DFT results

Q: What does rev-vdW-DF2 give for the band of the bend of SeH bonded to Hf (mixed with the torsion of OH bonded to Si; one mode per cell) at the reacting site after the step O-HfCl3* + H2Se → O-HfCl2(SeH)* + HCl (earlier: HfCl4 binds at O-H and loses Cl as HCl) on α-cristobalite SiO2(101) slab bearing 4.9 single silanols (≡Si-OH) per square nanometer of surface (simulation cell of 1.6 nm²) (remark: such values missed their lab check in r2SCAN+rVV10; the product may have lower forms; less sure, as it couples to atoms that were held)?
A: The harmonic vibrational frequency is 541 cm⁻¹.

Task: estimate the r²SCAN+rVV10 result for the band of the antisymmetric N-H stretch of weakly hydrogen-bonded NH2 bonded to Hf and Si (mixed with the N-H stretch of weakly hydrogen-bonded NH bonded to two Si; one mode per cell) at the reacting site after the step N-H* + Hf(NMe2)4 → N-Hf(NMe2)3* + HNMe2 on β-phase Si3N4 (0001) surface with areal densities of 6.0 NH2/nm² and 6.0 NH/nm² (simulation cell of 1.5 nm²) (remark: such values missed their lab check in r2SCAN+rVV10; the product may have lower forms).
Answer: harmonic vibrational frequency 3528 cm⁻¹ and harmonic frequency ω of the deuterated analog (D for H) 2594 cm⁻¹

Task: estimate the PBEsol result for the band of the Si-H stretch of SiH bonded to three Si (mixed with the Ge-H stretch of GeH3 bonded to Si; 3 modes per cell) at the reacting site after the step Ge2H6(g) → GeH3* + GeH3* (at two bonded surface atoms (bare Si and bare Ge)) on Si(110) slab with H atoms on the remaining surface sites (simulation cell of 1.3 nm²) (remark: the product may have lower forms).
Answer: intensity-weighted band center in the harmonic approximation 2087 cm⁻¹